DFT results

Task: estimate the DFT-r2SCAN result for rhombohedral MgTiN2 [R-3m].
Answer: energy of formation -1.62 eV/atom

Task: estimate the PBEsol+D3(BJ) result for tetragonal K2HgTe2 [I4/mmm].
Answer: energy of formation -0.61 eV/atom

Task: estimate the DFT-PBEsol result for tetragonal SrZnW2O8 [I-4].
Answer: energy of formation -2.22 eV/atom

Task: estimate the rSCAN result for orthorhombic Mo2Sn3Sb [Fmm2] (remark: doubtful: it includes the strain energy of another functional's geometry).
Answer: energy of formation 0.03 eV/atom

Task: estimate the vdW-DF3-opt2 result for Pb2MgSnTe4 [P4mm].
Answer: energy of formation -0.46 eV/atom

Task: estimate the DFT-r2SCAN result for orthorhombic PdSiGe [Pmn21].
Answer: energy of formation -0.18 eV/atom

Task: estimate the r²SCAN+SOC result for rhombohedral TiMoS4 [R3m] (remark: doubtful: it includes the strain energy of another functional's geometry).
Answer: energy of formation -1.16 eV/atom

Q: What does MACE-MPA-0 (machine-learned potential) give for YTiO [P4/nmm]?
A: The energy of formation is -1.92 eV/atom.

Task: estimate the LAK result for monoclinic SnCSi3 [Cm] (remark: doubtful: it includes the strain energy of another functional's geometry).
Answer: energy of formation 0.38 eV/atom

Task: estimate the DFT-r2SCAN result for hexagonal LaPtSb [P63mc].
Answer: energy of formation -1.34 eV/atom

Q: What does DFT-PBEsol give for tetragonal YCu3P [I4mm]?
A: The energy of formation is -0.57 eV/atom.

Q: What does DFT (LDA) give for cubic Li2AgSn [F-43m]?
A: The energy of formation is -0.43 eV/atom.

Task: estimate the rSCAN result for ScTiNbAu [P4mm] (remark: doubtful: it includes the strain energy of another functional's geometry).
Answer: energy of formation -0.27 eV/atom

Task: estimate the DFT-r2SCAN result for triclinic InGaAlBAs3N [P1].
Answer: energy of formation -0.25 eV/atom

Q: What does LAK give for monoclinic MgZnCd2Te2Se2 [Cm] (remark: doubtful: it includes the strain energy of another functional's geometry)?
A: The energy of formation is -0.80 eV/atom.

Task: estimate the DFT-HSE06 result for Nb2CSi [Pmm2].
Answer: energy of formation -0.24 eV/atom

Task: estimate the DFT-PBEsol result for rhombohedral Sn5Pb4Si [R3m].
Answer: energy of formation 0.20 eV/atom

Q: What does HSE06+D3(BJ) give for Y2In2Se5S [Cm]?
A: The energy of formation is -1.40 eV/atom.

Q: What does r²SCAN+rVV10 give for cubic Sr6HfO8 [Fm-3m]?
A: The energy of formation is -3.23 eV/atom.

Task: estimate the DFT (LDA) result for monoclinic Ni2B [C2/m] (remark: doubtful: it includes the strain energy of another functional's geometry).
Answer: energy of formation -0.32 eV/atom
Experimentally, Ni2B (tetragonal, I4/mcm) has a formation enthalpy of -63.8 kJ/mol, or -0.22 eV/atom (298 K).

Task: estimate the PBEsol+D3 result for Ag2CdSiSe2Te2 [C2] (remark: doubtful: it includes the strain energy of another functional's geometry).
Answer: energy of formation -0.18 eV/atom

Q: What does DFT-r2SCAN give for Hg3Zn2Se5 [Imm2]?
A: The energy of formation is -0.48 eV/atom.

Task: estimate the SevenNet-l3i5 (machine-learned potential) result for rhombohedral GdY3Ir6Ga2 [R3m].
Answer: energy of formation -0.84 eV/atom

Q: What does DFT-HSE06 give for tetragonal MoCuPt [I4mm] (remark: doubtful: it includes the strain energy of another functional's geometry)?
A: The energy of formation is -0.07 eV/atom.

Q: What does DFT (LDA) give for orthorhombic RbIn2 [Imma]?
A: The energy of formation is -0.18 eV/atom.

Q: What does MACE-MPA-0 (machine-learned potential) give for orthorhombic Ni2CuIn3 [Cmmm]?
A: The energy of formation is -0.13 eV/atom.

Q: What does DFT-PBEsol give for orthorhombic TiNb6Ga [Amm2]?
A: The energy of formation is -0.10 eV/atom.

Task: estimate the DFT-PBEsol result for Ga2GeS [I-42d].
Answer: energy of formation -0.31 eV/atom

Q: What does SG4 give for triclinic Cs3KGaI5 [P1] (remark: doubtful: it includes the strain energy of another functional's geometry)?
A: The energy of formation is -1.30 eV/atom.

Task: estimate the DFT-PBEsol result for monoclinic BeZnCdS2Se [P21].
Answer: energy of formation -0.79 eV/atom

Q: What does PET-OMat-S (machine-learned potential) give for orthorhombic TaMoCoPt [Pmmm]?
A: The energy of formation is -0.29 eV/atom.

Task: estimate the DFT-HSE06 result for tetragonal Al3GaP2N2 [I4/mmm].
Answer: energy of formation -0.05 eV/atom